Simulation summary

monoclinic hafnium dioxide (P21/c, no. 14), Ir_{Hf}, charge +2, spin 3/2, about C1 symmetry, nucleus: O with 1 Ir at 1.95 Å and 3 Hf at 2.28 to 2.57 Å, 1.95 Å from the atom with the most spin by PBEsol on HSE06 geometries (remark: the ground state is unsure) => isotropic hyperfine interaction with the oxygen-17 nucleus -3.35 MHz, ¹⁷O dipolar hyperfine coupling T (A∥ = a_iso + 2T) 6.03 MHz, ¹⁷O C_Q -4.02 MHz, spin-up minus spin-down electron count in the atom's Voronoi cell 0.232 electrons
non-crystalline In–Ga–Zn oxide with [In]:[Ga]:[Zn] = 2:3:1, In atom (bonded to 6 O; 3.44 Å from the defect) at interstitial H (charge +1; as a hydroxyl; nearest metals Ga at 2.4 Å, Ga at 2.5 Å, Ga at 2.9 Å, Ga at 2.9 Å and In at 3.4 Å) by DFT-r2SCAN (remark: such values missed their lab check, which had only other elements; a learned potential made the glass) => ¹¹⁵In NQCC (C_Q) 234 MHz, η_Q 0.66
Mo (molybdenum) (Im-3m, no. 229), complex of two ruthenium atoms replacing two molybdenum atoms, 108 atoms in the defect-free supercell by RPBE on rescaled r2SCAN geometries (remark: the same calculation in r2SCAN missed its lab check on indium's pairs in Cu and Ag) => binding energy (most stable structure identified, positive for attraction and negative for repulsion) 0.113 eV
Ru substituting for Cu at the (112)[1-10] symmetric tilt grain boundary in θ-CuAl2, one solute atom per 0.83 nm² by DFT-PBEsol (remark: not checked against measurements; the fracture surfaces are metastable) => change in ideal work of separation per segregant atom, Rice-Wang thermodynamic model, segregant remaining at its as-fractured site (negative if embrittling) 1.11 eV
O interstitial near the amorphous Al2O3/amorphous In3GaZn2O8 interface, 2.3 Å into amorphous Al2O3 from interface 1, bonded to 2 O at charge +2 and to 1 Al + 1 In + 1 Zn at charge -2 by TASK (remark: one site in one model; a metastable level in HSE06; the glass itself may hold the carrier; the defect moves or rebonds away from this site; its depth differs with its charge; the same calculation in HSE06 missed its lab check) => 0/-1 CTL referenced to the VBM of amorphous In3GaZn2O8 0.45 eV
non-crystalline In–Ga–Zn oxide with [In]:[Ga]:[Zn] = 3:1:1, Zn atom (bonded to 4 O; 3.38 Å from the defect) at an O vacancy (charge +2; the missing O was bonded to 2 In and 1 Ga; nearest metals Ga at 1.7 Å, In at 2.1 Å, In at 2.3 Å, In at 3.2 Å and Ga at 3.3 Å) by DFT-r2SCAN (remark: such values missed their lab check; a learned potential made the glass) => ⁶⁷Zn quadrupole coupling constant (C_Q) 22.3 MHz, η_Q 0.56
hexagonal lanthanum(III) oxide, H_{i}-O_{i} pair, charge +1, at a 6-fold site of O, C1 symmetry, local vibrational mode: the 3rd highest of 4, mainly a stretch of O-O by PBEsol at r2SCAN's lattice (remark: its lab check passed, but had no case like this) => harmonic vibrational frequency 885 cm⁻¹
bare (100)-oriented Cu, band of the rock of CH3 bonded to Si (the lower in wavenumber of 2 such; 3 modes per cell) at the reacting site after the step SiMe3(NMe2) → SiMe3* + NMe2*, 1.0 nm² supercell by rev-vdW-DF2 (remark: not checked against measurements; the product may have lower forms) => IR intensity per cell with the field normal to the surface 0.4 km/mol
a-In-Zn-O (cation ratio In:Zn = 1:1), O atom (bonded to 4 In; 3.13 Å from the defect) at an O vacancy holding two H (charge +2; as one H on metal and a hydroxyl; the missing O was bonded to 3 In and 1 Zn; nearest metals Zn at 1.8 Å, In at 2.2 Å, In at 2.3 Å, In at 2.8 Å and In at 3.0 Å) by HSE06 on r2SCAN geometries (remark: such values missed their lab check; a learned potential made the glass) => ¹⁷O C_Q -3.47 MHz
near-interface Ga vacancy, SiO2 on (1-100) GaN, interface 2, 4.3 Å into GaN, 4×N coordination by DFT-r2SCAN (remark: one site in one model; the defect moves or rebonds away from this site; not converged with the cell's size; the same calculation in HSE06 missed its lab check) => effective Hubbard correlation energy U of the defect at charge +3 1.07 eV, effective Hubbard correlation energy U of the defect at charge +2 -0.19 eV, effective Hubbard correlation energy U of the defect at charge +1 -0.29 eV
HfO2 (polar orthorhombic Pca2₁) doped with Ho on 6.25% of the cation sublattice and charge-balanced by vacancies on 1.56% of O sites, zero stress, one Hf30Ho2O63 SQS supercell, best unconstrained minimum-energy path found for switching 32 f.u. by DFT (LDA) (remark: not checked against measurements) => ΔE_sw (switching barrier) 49.3 meV per formula unit
reaction Ru(CH3)Cp(CO)2* → RuCp(CO)2* + CH3* on Ru(0001) precovered with 7.5 NH per nm², 1.59 nm² surface supercell by RPBE//rev-vdW-DF2 (remark: the layer has a lower arrangement that the search missed) => E_TS − E(gas-phase reactant) 1.70 eV, E_TS(covered) − E_TS(clean), both relative to the gas phase 1.68 eV
GaSb (gallium(III) antimonide) (F-43m, no. 216), (111)[11-2] shear test under a steady hydrostatic tensile preload of 2 GPa, otherwise free to deform, stress and strain zeroed after preloading by DFT-PBEsol => shear component of the Cauchy stress at an imposed shear strain of 1.4% 0.34 GPa, shear component of the Cauchy stress at an imposed shear strain of 3.5% 0.83 GPa, shear component of the Cauchy stress at an imposed shear strain of 7% 1.56 GPa, shear component of the Cauchy stress at an imposed shear strain of 10.5% 2.17 GPa, shear component of the Cauchy stress at an imposed shear strain of 14% 2.68 GPa, shear component of the Cauchy stress at an imposed shear strain of 17.5% 3.06 GPa
a-Ga-Zn-O (cation ratio Ga:Zn = 1:2), O atom (bonded to 1 Ga and 3 Zn; 2.64 Å from the defect) at interstitial H (charge +1; as a hydroxyl; nearest metals Ga at 2.2 Å, Ga at 2.4 Å, Zn at 2.5 Å, Zn at 2.7 Å and Zn at 2.9 Å) by LAK on r2SCAN geometries (remark: such values missed their lab check; a learned potential made the glass) => ¹⁷O C_Q -3.02 MHz
wurtzite GaN with 8.33% Zn and 8.33% Ge on the cation sublattice, no applied stress, one quasirandom Ga40Zn4Ge4N48 supercell, single-domain homogeneous reversal by way of the h-BN-type structure by DFT-PBEsol (remark: not checked against measurements) => ΔE_sw (switching barrier) 431.2 meV per formula unit, E_reversed − E_initial (dopants fixed in place) 0.9 meV per formula unit, spontaneous polarization P_s (half the switched charge along c) 133.8 μC cm⁻²
Si-C bond rupture in the SiF3-CH2Cl model cluster by F⁻(aq), representing a pristine or plasma-processed low-k film, with 3 extra explicit water molecules and 1 M etchant, via an associative route by PBE0-D3(BJ)/SMD//B3LYP-D4 (remark: this method missed its lab check) => ΔG‡ at 25 °C (maximum rise in G from the reactants or any prior minimum) 111.5 kJ/mol, decadic logarithm of the Eyring–Polanyi rate per bond in s⁻¹ at 25 °C with etchant at 1 mol dm⁻³ -6.7
wurtzite aluminium nitride, V_{N}-H_{i} pair, charge -1, C1 but nearly Cs symmetry, local vibrational mode: the highest of 3 by RPBE at r2SCAN's lattice => harmonic vibrational frequency 2095 cm⁻¹
CHCCCHCO adsorbed on Rh(100) by optB88-vdW//rev-vdW-DF2 (remark: the same calculation in rev-vdW-DF2 missed its lab check) => E_form (ref. CH4(g), H2O(g), H2(g)) 5.40 eV
monoclinic zirconium oxide, Al_{Zr}-Sc_{Zr} pair, charge -1, spin 1/2, about C1 symmetry, nucleus: O with 3 Zr at 2.05 to 2.19 Å, 2.77 Å from the atom with the most spin by DD-PBE0 on HSE06 geometries (remark: this charge is never the stable one) => isotropic hyperfine interaction with the oxygen-17 nucleus -7.71 MHz, ¹⁷O dipolar hyperfine coupling T (A∥ = a_iso + 2T) -6.48 MHz, ¹⁷O C_Q 1.02 MHz, spin-up minus spin-down electron count in the atom's Voronoi cell 0.036 electrons
C (carbon) (Fd-3m, no. 227), B_{C}-V_{C} pair, μ_tot(q = -1) = 2 μB, μ_tot(q = -2) = 1 μB by DD-r2SCAN (remark: the pair isn't bound at some charges; such values missed their lab check) => vertical emission energy for radiative electron capture at charge state -1 0.88 eV, vertical excitation energy from the defect level to the CBM, initial charge state -2 1.24 eV, classical (Franck-Condon) emission energy for radiative hole capture at charge -2 4.35 eV, vertical optical ionization energy, hole to the valence band, initial charge state -1 4.70 eV
reaction Zr(CH3)2(Cp)* → Zr(CH3)2* + (Cp)* on Al-terminated D023-ZrAl3(110) by harmonic transition-state theory on r2SCAN+rVV10//rev-vdW-DF2 (remark: the same calculation in rev-vdW-DF2 missed its lab check on barriers; a much lower path may exist; DFT didn't follow the whole path) => log10(k_f/s⁻¹) at 200 °C -7.7, log10(k_f/s⁻¹) at 300 °C -3.9, log10(k_f/s⁻¹) at 400 °C -1.2, log10 of the reverse rate coefficient in s⁻¹ per surface site at 300 °C, for unit coverages of the reacting species 1.2
hexagonal gallium mononitride, F_{N}-Li_{Ga} pair, charge +1, spin 1/2, about Cs symmetry, nucleus: N with 4 Ga at 1.95 to 1.96 Å, 3.0 Å from the atom with the most spin, mean of 2 alike by PBEsol on HSE06 geometries => ¹⁴N isotropic hyperfine coupling constant 2.56 MHz, dipolar hyperfine coupling T of ¹⁴N (A∥ = A_iso + 2T) 2.65 MHz, ¹⁴N nuclear quadrupole coupling constant 0.29 MHz, spin-up minus spin-down electron count in the atom's Voronoi cell 0.050 electrons
the first transition state in the aqueous cleavage of the B-O bond of B(OH)2-OSi(OH)3 (a cluster model of borosilicate glass) by F⁻, 4 further explicit waters, etchant at 1 mol/L, associative path; at this point: B-F forms by B3LYP-D4/C-PCM => B(central)–O(leaving) bond length 1.408 Å, imaginary frequency magnitude 228 cm⁻¹, B···F distance for the bond being formed 1.879 Å, ∠(incoming group···central atom–leaving group) 100 °
Cl occupying the oxygen site in amorphous 3:2:1 In-Ga-Zn oxide by HISS (remark: a learned potential made the glass; not checked against measurements; some of the neutral vacancies are shallow in r2SCAN, and may ionise in a larger cell) => standard deviation over sites of the Fermi level, counted upwards from the conduction band minimum, at which the ion takes two electrons and parts into a neutral O vacancy and a distant ion (charge +1) 0.32 eV